Simulation summary

Calculations on rhombohedral LaY<sub>2</sub>B<sub>6</sub> [R-3m] with AM05 yield an average DOS within approximately ±0.4 eV of the Fermi level of 0.415 states/eV per atom. With rVV10, we obtain for rhombohedral PbBi<sub>2</sub>Po<sub>4</sub> [R-3m] a polycrystalline shear modulus in the Voigt-Reuss-Hill approximation of 19.58 GPa, a VRH-averaged elastic modulus E of 49.97 GPa, a c<sub>11</sub> of 64.20 GPa, a c<sub>12</sub> of 19.50 GPa, a c<sub>13</sub> of 28.85 GPa and a c<sub>33</sub> of 51.92 GPa. With vdW-DF2, we obtain for As substituting for P (3-fold site) in Sr3Ag2Zn2P4 [P-3m1] (1 in 12) (remark: doubtful: it includes the strain energy of another functional's geometry) a substitutional energy of 0.15 eV. With SevenNet-l3i5 (machine-learned potential), we obtain for Sn substituting for In (14-fold site) in Ca4MgIn3 [R-3m] (1 in 12) a substitutional energy of -0.43 eV. With PBEsol, we obtain for a (100)-oriented surface of tetragonal Mn<sub>3</sub>Fe<sub>4</sub> [I4mm] (4.9 Å slab) (remark: doubtful) a net magnetization of 1.33 Bohr magnetons per atom. Calculations on the (11-20) surface of CaHgI2 [R-3m] (15.4 Å film) with HSE06 yield an ionization potential of 6.08 eV. With HSE06, we obtain for a (110)-oriented surface of tetragonal Ir<sub>8</sub>Cu [I4/mmm] (17.2 Å slab) an electron work function of 5.72 eV. Calculations on a neutral Sn interstitial in MgYSn2 [I4/mmm] (36-atom cell, from the pure elements) with mBEEF (remark: doubtful: it includes the strain energy of another functional's geometry) yield a formation enthalpy of 1.49 eV. With OFR2, we obtain for rhombohedral Fe<sub>2</sub>Co<sub>2</sub>Ni [R3m] (remark: doubtful: it includes the strain energy of another functional's geometry) an E<sub>form</sub> of 0.06 eV per atom. Calculations on a F<sub>O</sub> center in rhombohedral GaAlO<sub>2</sub> [R-3m] (substituted fraction x = 1/14) with LDA (remark: doubtful: it includes the strain energy of another functional's geometry) yield a substitutional energy of 0.16 eV. Calculations on rhombohedral Co<sub>2</sub>AgAl<sub>4</sub> [R-3m] with EAM (force field) (remark: doubtful: it relaxed to a cell whose proportions differ from the given one's by over 8%) yield a lowest q = 0 optical phonon frequency ν<sub>opt</sub> (minus sign if imaginary) of 48.26 cm^-1. With r2SCAN, we obtain for a (001)-oriented surface of orthorhombic ZrNiSi<sub>2</sub> [Cmcm] (9.6 Å slab) a ⟨d<sub>NN</sub>⟩ of 2.383 angstrom, a film thickness t from the outermost nuclear positions of 7.971 angstrom and a minimum nearest-neighbour distance of 2.165 angstrom. With PBEsol, we obtain for a (001)-oriented surface of orthorhombic Ti<sub>6</sub>CO<sub>2</sub> [Pnnm] (13.3 Å slab) a γ<sub>surf</sub> of 2.12 J/m2. Calculations on a N<sub>i</sub> (q = 0) center in monoclinic Fe<sub>6</sub>Co<sub>4</sub>PdNi [P2/m] (24 atoms/cell) with r2SCAN yield an average DOS within approximately ±0.4 eV of the Fermi level of 0.643 states/eV per atom, a spin polarisation near the Fermi level of -54.92 %, a net spin magnetic moment per cell of 51.42 μ_B and a maximum local spin moment of 3.098 μ_B. With HSE06, we obtain for the (110) surface of Ba3Au [Cmcm] (4.2 Å film) an electron work function of 2.36 eV. With PBEsol, we obtain for a (010)-oriented surface of orthorhombic Mg<sub>2</sub>CdS<sub>3</sub> [Fdd2] (12.1 Å slab) an electron affinity of 3.81 eV. With r²SCAN-L, we obtain for a (11-20)-oriented surface of hexagonal ZrAuGa [P-6m2] (8.7 Å slab) an average DOS within approximately ±0.2 eV of the Fermi level of 0.775 states/eV per atom. With HISS, we obtain for a (10-10)-oriented surface of rhombohedral TeO<sub>3</sub> [R-3c] (5.7 Å slab) a theoretical direct gap E<sub>g</sub>,dir of 3.349 eV. Calculations on a C<sub>N</sub> center (next to 1 Hf and 5 Ti) in orthorhombic HfZr<sub>2</sub>Ti<sub>5</sub>N<sub>4</sub> [Pmm2] (substituted fraction x = 1/12) with HSE06 yield an average DOS within approximately ±0.4 eV of the Fermi level of 0.362 states/eV per atom. With r2SCAN, we obtain for a Li<sub>i</sub> (q = 0) center in matlockite-type CeOCl (24 atoms/cell) a net spin magnetic moment per cell of 8.993 μ_B and a maximum local spin moment of 1.059 μ_B. With LDA, we obtain for monoclinic Al<sub>2</sub>Si<sub>2</sub>TeSe [P2/m] a cell volume per atom of 24.5 Å³/atom. Calculations on Pb8Mg2TeS5Se4 [Amm2] with WC yield a theoretical E<sub>gap</sub> of 0.55 eV. With PBEsol, we obtain for Fe substituting for Mn in a sheet of Mn2CoO6 (16.7% Fe) (remark: not the ground state) a maximum local spin moment of 2.501 μ_B. Calculations on a V<sub>Mg</sub> (q = 0) center (site 1 of 3) in tetragonal CaMg<sub>6</sub>ZnO<sub>8</sub> [P4/mmm] (32-atom supercell, referenced to the pure elements) with SCAN (remark: doubtful: it includes the strain energy of another functional's geometry) yield a formation enthalpy of 9.20 eV. With HISS+SOC, we obtain for the (010) surface of Ga3AlN2As2 [Cm] (7.1 Å film) a theoretical direct gap E<sub>g</sub>,dir of 1.819 eV. Calculations on monoclinic Sr<sub>2</sub>Zn<sub>2</sub>In<sub>3</sub>Ga<sub>3</sub> [C2] with PET-OMat-S (machine-learned potential) yield a polycrystalline shear modulus in the Voigt-Reuss-Hill approximation of 12.89 GPa, a VRH-averaged elastic modulus E of 34.60 GPa, a highest Γ-point phonon frequency of the simulation cell of 204.3 cm^-1, a ΔH<sub>mix</sub> relative to SrZnIn<sub>3</sub> (I4mm) and SrZnGa<sub>3</sub> (I4mm) of 25.29 meV/atom, a ν (Hill average) of 0.342 and a longitudinal sound speed in the polycrystalline material of 3.035 km/s. Calculations on a (11-20)-oriented surface of rhombohedral HfZrCu<sub>6</sub> [R-3] (7.4 Å slab) with HSE06 yield an average DOS within approximately ±0.2 eV of the Fermi level of 0.338 states/eV per atom. With r2SCAN, we obtain for tetragonal Zr<sub>2</sub>Zn<sub>3</sub> [P4/mbm] a cell volume per atom of 17.8 Å³/atom. With DD-PBE0, we obtain for a Bi<sub>Ta</sub> center in cubic pyrochlore Ca<sub>2</sub>Ta<sub>2</sub>O<sub>7</sub> (substituted fraction x = 1/8) (remark: doubtful) a theoretical largest E<sub>g</sub> near the Fermi energy of 2.646 eV. With PBEsol, we obtain for a (001)-oriented surface of cubic Mn<sub>4</sub>CuS<sub>8</sub> [F-43m] (4.6 Å slab) (remark: not the ground state) a γ<sub>surf</sub> of 0.40 J/m2. Experimentally, undoped Mg2SiO4 (forsterite, Pnma) has an optical gap of 7.5 eV (single crystal, onset of absorption, possibly excitonic, band gap may be higher, optical transmission). With r2SCAN, we obtain for an In<sub>Si</sub> center in trigonal Mg<sub>2</sub>SiO<sub>4</sub> [P-3m1] (substituted fraction x = 1/6) a theoretical largest E<sub>g</sub> near the Fermi energy of 4.834 eV and a theoretical HOMO-LUMO gap of 0.000 eV. Calculations on a (010)-oriented surface of monoclinic VNiGe [P2<sub>1</sub>/m] (12.1 Å slab) with r2SCAN yield an electron work function of 4.68 eV.